First-principles data

4H-SnS2, uniaxial strain ε = -3.6% along [11-20] by r2SCAN+D3(BJ) → theoretical minimum direct band gap 1.881 eV [measured: unstrained SnS2 (CdI2 type, P-3m1): smallest direct gap = 2.88 eV (single crystal, forbidden direct transitions, optical absorption)]
AgInSTe (space group I212121) by GW (G0W0@PBEsol) → theoretical minimum direct band gap 0.764 eV
LaH2I (space group R-3m) by rVV10 → theoretical minimum direct band gap 2.628 eV
Zn3Ga2Se6 (space group R3), -1% uniaxial strain along [0001] by HSE06 → theoretical minimum direct band gap 2.260 eV
ZrSn2S2Se4 (space group P3m1), +2.4% uniaxial strain along [0001] by TASK → theoretical minimum direct band gap 1.619 eV
NaRb3I8 (space group #8) by GGA-PBEsol → theoretical minimum direct band gap 1.461 eV
CaBaSi (space group #62) by r²SCAN → theoretical minimum direct band gap 0.431 eV
PtSnS3Se (space group #12) by revM11 → theoretical minimum direct band gap 6.027 eV